Simulation summary

| crystal | case | theory | remark | result |
|---|---|---|---|---|
| Mn_Ga or Mn_In at the In0.25Ga0.75N/GaN(0001) interface | sheet concentration of 2.85×10¹⁴ atoms/cm² | DFT-r2SCAN | a nearly equal site gives another shift | substitutional impurity energy on the gallium site in the bulk region of GaN, referenced to the principal interface site 0.17 eV; impurity energy on the gallium sublattice in the fifth atomic plane of GaN, referenced to the principal interfacial site 0.17 eV; energy to move the dopant from the main interface site to the Ga site in the third atomic layer of GaN 0.15 eV; impurity energy on the Ga sublattice in the first atomic plane of GaN, referenced to the principal interfacial site 0.10 eV; E(In site, 2nd In0.25Ga0.75N atomic layer) − E(main interface site) 0.10 eV; E(Ga site, 2nd In0.25Ga0.75N atomic layer) − E(main interface site) 0.00 eV |
| TiN(001) on MgSiN2(100) (β-NaFeO2 structure) | - | r2SCAN+rVV10 | - | metal–substrate distance 2.14 Å |
| rhombohedral GeTe(11-20) with a tetragonal CdZnTe2(001) [zincblende (100)] overlayer | - | r2SCAN+rVV10 | - | work of separation per unit area 0.37 J m-2; shortest nearest-neighbor distance across the interface 2.68 Å; interfacial dipole shift 0.32 eV |
| hexagonal K3Bi(0001) with a fcc Ag(111) overlayer | - | r2SCAN+rVV10 | - | shortest nearest-neighbor distance across the interface 2.99 Å; interfacial dipole shift 2.61 eV |